Calculated properties

Crystal	Symmetry	Case	Theory	Remark	Result
diamond cubic Si	-	substitutional Ga dopant adjacent to the Mn interstitial, charge +1, spin 5/2, about C3v symmetry, nucleus: Si with 4 Si at 2.36 to 2.42 Å and 1 Mn at 2.82 Å, 2.82 Å from the atom with the most spin, mean of 3 alike	HSE06	the isotropic part lacks core polarization	isotropic hyperfine interaction with the ²⁹Si nucleus -4.53 MHz; ²⁹Si dipolar hyperfine coupling T (A∥ = a_iso + 2T) -0.81 MHz
4-atom Nb cluster on α-cristobalite SiO2(101) at 4.9 F nm⁻²	-	lowest-energy structure found, unreacted with the surface	HSE06+D3(BJ)//r2SCAN+rVV10	the same calculation in r2SCAN+rVV10 missed its lab check; rests on an intact structure that is metastable against reacting with the surface	per-atom dissociation energy of the supported cluster into isolated adatoms 2.95 eV; per-atom atomisation energy of the adsorbed cluster into gas-phase atoms, leaving the clean slab 3.40 eV; E_2 + E_2 − E_N (adsorbed clusters, N the total number of atoms) 4.21 eV
cubic GaAs	-	Ta interstitial, charge +1, spin 1, about C3v symmetry, nucleus: Ga with 4 As at 2.39 to 2.61 Å and 1 Ta at 2.52 Å, 2.52 Å from the atom with the most spin	DD-PBE0 on HSE06 geometries	-	integrated spin magnetization in the atom's Voronoi volume 0.010 electrons
adsorbate-free amorphous Al2O3	-	etch step *AlF + HF(g) → *AlF-F + H (on 1 O) (HF splitting its H-F bond; once the site has reacted with 1 HF), at a site with one Al that starts bonded to F at 1.66, O at 1.71, O at 1.79 and O at 1.83 Å, 1.11 nm² cell	RPBE//r2SCAN+rVV10	not checked against measurements; one patch of a glass that a learned potential made	E_a (from the adsorbed state) 0.24 eV; ΔE‡ measured from the separated reactants -0.25 eV; activation energy of the reverse reaction 0.50 eV
aqueous cleavage of the Si-O bond of SiF-O at a corner of the cube Si8O12, whose other corners bear H (a cluster model of SiO2) by HF2⁻	-	3 additional explicit water molecules, 1 M etchant, associative mechanism	ωB97M-V/SMD//B3LYP-D4	this method missed its lab check	ΔE_el(separated reactants → reactant complex) -30.5 kJ mol⁻¹; electronic energy of the first saddle point (Si–F bond formation) measured from the separated reactants -20.7 kJ mol⁻¹; electronic energy of INT1 (adduct) relative to the isolated reactants -42.5 kJ mol⁻¹; electronic energy of the second transition state relative to the separated reactants, Si-F forms and H transfer -32.2 kJ mol⁻¹; relative electronic energy of the second intermediate (adduct, separated reactants set to zero) -53.9 kJ mol⁻¹; E_elec(TS3, H transfer) − ΣE_elec(isolated reactants) -47.6 kJ mol⁻¹
hexagonal La2O3	P-3m1	Sc on La's site, net spin 1 μB at charge +1 and 0 μB at charge 0	r2SCAN	one charge would lose its carrier to a band; the host itself traps this carrier about as well; this method missed its lab check	donor level (1+/0) above E_v -0.04 eV; donor level (1+/0) below E_c 4.26 eV
solid BNH3F3	-	molecular crystal, space group Pbca, 8 formula units per primitive cell	rev-vdW-DF2	this method missed its lab check on differences between like compounds	zero-point contribution to ΔH_sub -5.6 kJ mol⁻¹
baddeleyite (ZrO2)	-	Hf substitutional on Zr adjacent to the H interstitial, charge +1, atom: O with 1 H at 0.98 Å, 1 Hf at 2.18 Å, 2 Zr at 2.22 to 2.31 Å and 1 O at 2.60 Å, 1.0 Å from the defect	HSE06 ΔSCF on r2SCAN geometries	such values missed their lab check	O 1s binding energy shift with respect to the corresponding site in the pristine bulk 2.50 eV; O 1s core-level binding energy shift relative to the average over O sites in the perfect crystal 2.25 eV
gas-phase dissociative ionization e⁻ + Ge(iPr)Cl3 → GeCl3 + iPr⁺ + 2 e⁻	-	-	CCSD(T)//ωB97X-D3(BJ)	not checked against measurements	thermochemical threshold E_th(0 K) 10.71 eV
PtAl	P213	free-standing 1.22 nm thick (100) film, 10 atomic layers, both faces Al/Pt-terminated and cut 0.92 Å above the next Al/Pt layer, with 4.2 N atoms/nm² adsorbed in an ordered layer on the top face, 300 K, current along the less conductive in-plane <100> axis	RPBE on rescaled r2SCAN geometries	not checked against measurements	ballistic conductance normalised to width 3.46 G₀/nm; area-specific ballistic conductance G_bal/A 0.217 ×10¹⁵ S/m²; ballistic conductance per area normalized to the bulk value 0.935; electrical conductivity normalized to the bulk value for the same constant relaxation time 0.738; ballistic conductance normalized to the clean-film value in the same crystallographic direction 0.677
ordered Hf0.5Zr0.5O2	Pc, monoclinic	Si substitutional on Hf adjacent to a Ta substitutional on Hf, polar orthorhombic phase, Hf and Zr in alternate (001) planes, charge 0, spin 1/2, about C1 symmetry, nucleus: O with 1 Ta at 2.06 Å, 1 Hf at 2.12 Å and 1 Zr at 2.13 Å, 2.06 Å from the atom with the most spin	HSE06	this charge is never the stable one	¹⁷O Fermi contact term 4.18 MHz; ¹⁷O dipolar hyperfine coupling T (A∥ = a_iso + 2T) -3.18 MHz; ¹⁷O quadrupole coupling constant 2.23 MHz; asymmetry parameter η 0.31; integrated spin magnetization in the atom's Voronoi volume 0.040 electrons; l = 0 projected spin population in the atom's PAW sphere -0.001 electrons
hydroxyl-covered monoclinic HfO2(-111) with OH densities of 2.3 nm⁻² (terminal) and 2.3 nm⁻² (bridging)	-	N atom (in C10H31N5Ta; bonded to 2 C and Ta; one of 4 alike) of reacted Ta(NMe2)5 (turned into C10H31N5Ta (with H from the slab, on Hf and O)), adsorption density 0.76 nm⁻²	PBEsol ΔSCF on r2SCAN+rVV10 geometries	not checked against measurements; other products may be lower	N 1s core-level shift vs. N bonded to 2 C and Ta in gas-phase Ta(NMe2)5, averaged over 5 such atoms -0.61 eV
zinc-blende Si0.5Ge0.5	F-43m, cubic	P substitutional on Ge adjacent to the F interstitial, an ordered alloy, charge 0, C3v symmetry, local vibrational mode: the 2nd highest of 5, 2-fold degenerate	r2SCAN	-	squared amplitude of the normalized mass-weighted eigenvector on a Si atom 1.76 Å from the defect F 0.41; KE(defect P)/KE(mode) 0.14; largest single-atom fractional contribution to the mode kinetic energy among the 3 Si neighbors 2.34 Å away from the P of the defect 0.05; 2nd largest fractional contribution to the mode kinetic energy among the 3 Si neighbours 2.34 Å away from the P of the defect 0.05; fraction of the mode's kinetic energy on a Si atom 2.34 Å from the defect's P atom (3rd largest fraction among 3 such atoms) 0.05; mode kinetic energy fraction on the larger contributor of 2 nearby Ge atoms 0.03
InF3 surface with (01-12) orientation	-	ligand transfer F* + Zn(CH3)2 → CH3* + ZnF(CH3), which hands CH3 to a top In atom (originally bonded to 6 F), 1.17 nm^2 surface supercell	ωB97M-V//r2SCAN+rVV10	r2SCAN+rVV10 missed its lab check on barriers; a barrierless path may exist; a lower path may exist; the saddle may be that of another motion	E_a from the adsorbed state 0.00 eV; energy of the TS referenced to the separated reactants -0.36 eV; reverse reaction barrier with the products still adsorbed 0.94 eV
single Cd atom on freestanding pristine monolayer 1T-HfS2	-	-	RPBE on r2SCAN+rVV10 geometries	not checked against measurements; may not be converged	energy barrier for passing through the monolayer from the landing site 5.01 eV
near-interface oxygen vacancy in a-La2O3/a-SiO2	-	site with 1 La and 2 Si neighbors in amorphous SiO2, 1.5 Å away from interface 2	r2SCAN	one site in one model; includes a wider rearrangement of the stack; not converged with the cell's size; the same calculation in HSE06 missed its lab check	effective correlation energy U for defect charge q = +1 0.42 eV
β-phase Si3N4(0001) with mixed surface termination, 6.0 NH2 plus 6.0 NH per nm²	-	etch step (*N)SiF3 + CF4(g) → *N(CF3) + SiF4(g) (CF4 breaking the last Si-N back bond; once the site has reacted with 2 HF; the site also has a dative bond), 1.50 nm^2 surface supercell	r2SCAN+rVV10	the reference surface relaxed to a lower form	zero-point energy correction to the pre-reaction adsorption energy 0.02 eV; zero-point vibrational energy correction to the overall reaction energy, separated reactants to separated products -0.02 eV
underdense amorphous InGaZnO4 of density 4.75 g/cm³	-	Ga atom (bonded to 4 O; 3.39 Å from the defect) at an O vacancy holding two H (charge 0; as two H on metals; the missing O was bonded to 1 In and 3 Zn; nearest metals Zn at 1.8 Å, In at 1.9 Å, Zn at 2.0 Å, Zn at 3.2 Å and Zn at 3.2 Å)	r2SCAN	not checked against measurements; a learned potential made the glass; includes a lasting rearrangement of the glass; with the core hole its sign may differ	initial-state Ga 1s core-level binding energy shift relative to the Ga average in the defect-free film 0.12 eV; Ga 1s BE shift (initial state only, same atom, defective minus pristine) 0.17 eV
Mo3Al	Pm-3n	Ni migration by the vacancy mechanism, on Mo's site, paired with a vacancy of Mo, rich limits set by the pure elements or spontaneous vacancies, ignoring other compounds	optB86b-vdW on r2SCAN geometries	the same calculation in r2SCAN missed its lab check; an upper bound; diffusion in real samples may be far faster	Q with thermal equilibrium vacancies (Mo-rich limit) 5.49 eV; Q with thermal equilibrium vacancies (Al-rich limit) 5.19 eV
HCOOH adsorbed on the Ru(0001) surface precovered with 2.9 × 10^14 PF3/cm²	-	cell cross-section 1.02 nm^2	rev-vdW-DF2	-	Bader net charge Q_ads -0.02 e; adsorption-induced work function shift Δφ -0.49 eV; wavenumber of the stiffest harmonic adsorbate mode 3021 cm-1
the aqueous reaction HOCl + H14Si9 (SMILES [SiH2]1[SiH]2[SiH2][SiH]3[SiH2][SiH]1[SiH2][SiH]3[SiH2]2) → HCl + H14OSi9 (SMILES O[Si]12[SiH2][SiH]3[SiH2][SiH]([SiH2][SiH]1[SiH2]3)[SiH2]2)	-	undissociated molecules at 1 mol/L in pure water, no explicit solvent	ωB97M-V/SMD//B3LYP-D4	checked against only a few measurements	reaction Gibbs energy Δ_rG at 25 °C -309.7 kJ mol⁻¹; electronic reaction energy -316.2 kJ mol⁻¹
amorphous mixed oxide of indium, gallium and zinc in the atomic proportions 1:4:1	-	O atom (bonded to 3 In and 1 Ga; 3.34 Å from the defect) at an O vacancy holding two H (charge +2; as one H on metal and a hydroxyl; the missing O was bonded to 2 Ga and 1 Zn; nearest metals Ga at 1.8 Å, Ga at 1.9 Å, Zn at 2.6 Å, Ga at 2.9 Å and Ga at 3.7 Å)	HSE06 on r2SCAN geometries	such values missed their lab check; a learned potential made the glass	electric quadrupole coupling constant C_Q of the O-17 nucleus -2.52 MHz
In diffusion along the coincidence interface of Rh(111) with O-terminated α-quartz SiO2(0001)	-	13:4 lattice match, 13.9° rotation, strains of -1.5% and -1.5% in SiO2	PBEsol	the same calculation in r2SCAN missed its lab check; an idealized interface; metastable, as the host can rebuild around the defect	In interstitial(cy) energy relative to the In ground-state configuration there 1.23 eV
copper substituted for rhodium at the coincidence interface of RhAl(110) and oxygen-terminated alpha-quartz SiO2(0001)	-	solute occupying the most open Rh site, one per 1.25 nm², surface cells matched 10:6, rotated by 0°, SiO2 strained 0.9% and -1.1%	r2SCAN	not checked against measurements; an idealized interface, with no sites tried inside the SiO2; the partner has distorted	ΔE_seg from a substitutional site in bulk RhAl (negative = attractive) -2.85 eV
polar Pca2₁ phase of ZrO2 with 3.12 cat.% La and H on 1.56% of anion sites	-	zero stress, one Zr31LaO63H special quasirandom structure (SQS)	LDA	not checked against measurements	cell length a 5.222 Å; unit-cell parameter b 5.033 Å; unit-cell edge c 5.049 Å
Y2O3 glass	-	reaction Y-O + H2 → Y-H + H-O of one molecule with one Y-O bond, for cleavage of one 2.32 Å bond selected for a low transition-state energy, where the attacked Y has 6 O neighbors and the departing O has 3 Y neighbors, with angles of 96° and 131° to the bond at that O	transition-state theory on r2SCAN+rVV10	not checked against measurements; a learned potential made the glass; other bonds change too; the search is unsure in glasses with a metal; includes the molecule's move from another atom, where it may react more easily; no tunnelling or back reaction	decadic logarithm of the rate coefficient in s⁻¹ for a molecule in the site neighbouring the bond at 400 °C 12.4; decadic logarithm of the rate coefficient in s⁻¹ for a molecule in the site neighbouring the bond at 900 °C 12.5
lone Hf adatom at a step of Mo(110) whose edge runs along a close-packed row	-	-	transition-state theory on r2SCAN+rVV10	this method missed its lab check on barriers; the slab's magnetism may be an artefact	ledge-diffusion hop rate per path along the step bottom at 25 °C 3800 s⁻¹; ledge-diffusion hop rate per path along the step bottom at 100 °C 210000 s⁻¹; ledge-diffusion hop rate per path along the step bottom at 250 °C 2e+07 s⁻¹; ledge-diffusion hop rate per path along the step bottom at 400 °C 2.6e+08 s⁻¹
SiO2 on (1-100) 4H-SiC	-	Si atom (bonded to 2 O at 1.57 to 1.59 Å and 1 C at 1.78 Å; 2.0 Å from the defect's centre; 1.1 Å into the amorphous SiO2 from the interface) at an O vacancy (charge +2; 2.6 Å into the amorphous SiO2 from the interface) in a stack	HSE06	one small model of the interface	IAO atomic charge of silicon in the electronic ground state 1.63 e
4H-SiC	-	Ti substitutional on Si adjacent to a C self-interstitial, 4H polytype, charge +1, spin 1/2, on the quasi-cubic site of Si, about Cs symmetry, nucleus: C with 3 Si at 1.84 to 1.86 Å and 1 Ti at 2.02 Å, 2.89 Å from the atom with the most spin	HSE06	this charge is never the stable one	isotropic ¹³C hyperfine coupling constant 3.86 MHz; b(¹³C) (where A∥ = a + 2b) 5.62 MHz; integrated spin magnetization in the atom's Voronoi volume 0.049 electrons; l = 0 projected spin population in the atom's PAW sphere 0.001 electrons; p contribution to the site's PAW-sphere spin magnetisation 0.023 electrons
[Zn(C7H3NO4)(H2O)3] in aqueous solution	-	octahedral, singlet, ligand bound by 2 carboxyl O and 1 ring N; ligand, in any protonation state: dipicolinate	ωB97M-V/SMD//B3LYP-D4 with 12 explicit outer waters	-	sum of IAO charges on the outer-shell water molecules 0.10 e
tetragonal TiTaN2	I41/amd, tetragonal	Ag substitutional on Ta, chemically ordered alloy	optB86b-vdW on r2SCAN geometries	not checked against measurements	Ag impurity formation energy, referenced to bulk Ag and bulk Ta 4.53 eV
bulk diffusion of N in fcc Au	-	-	RPBE	the same calculation in r2SCAN missed its lab check	E(substitutional N) − E(most stable N state there) 0.25 eV; energy penalty for interstitial occupancy by N relative to its most stable state there 0.00 eV